Simulation summary

## Cd3SSe2 (Cm, No. 8), P on the S site (site 1 of 2), on 1 of 6 sublattice sites
BLYP results
remark: doubtful
net spin magnetization integrated over the cell: 0.403 μ_B
maximum spin magnetic moment on a single atom: 0.152 μ_B

## Sr2TiNbO6 (Fm-3m), neutral Sr vacancy, 30-atom cell, from the pure elements
PBE results
remark: doubtful: it includes the strain energy of another functional's geometry
E_f: 2.92 eV

## InGa2P3 (Imm2), (010) surface, 11.8 Å film
WC results
remark: doubtful: it includes the strain energy of another functional's geometry
surface energy σ: 0.82 J m-2

## InAlP2 (Cm), (010) surface, 8.0 Å film
PBE+D3(BJ) results
remark: doubtful: it includes the strain energy of another functional's geometry
surface energy σ: 0.88 J m-2

## Mg3Lu (Pm-3m), (111) surface, 10.4 Å film
LDA results
surface energy σ: 0.95 J m-2

## BiInSe3 (R3m, No. 160), nanosheet, 2-layer
PBE+D3(BJ) results
remark: doubtful
IP: 5.33 eV

## Sb3AsTa4O16 (P2, No. 3)
MACE-MPA-0 (machine-learned potential) results
E_f: -2.39 eV per atom

## rock-salt HfN, (001) surface, d_slab = 9.0 Å
PBEsol results
⟨dNN⟩: 2.178 Å
film thickness measured between the outermost atomic centers: 6.843 Å
shortest interatomic distance: 2.105 Å